First-principles data

Calculations on a Zn atom (bonded to 5 O at 2.00 to 2.20 Å) in InGaZnO4 in the amorphous phase (undefected host, quenched structure no. 3) with LAK on r2SCAN geometries (remark: such values missed their lab check; a learned potential made the glass) yield a ⁶⁷Zn C_Q of 10.8 MHz.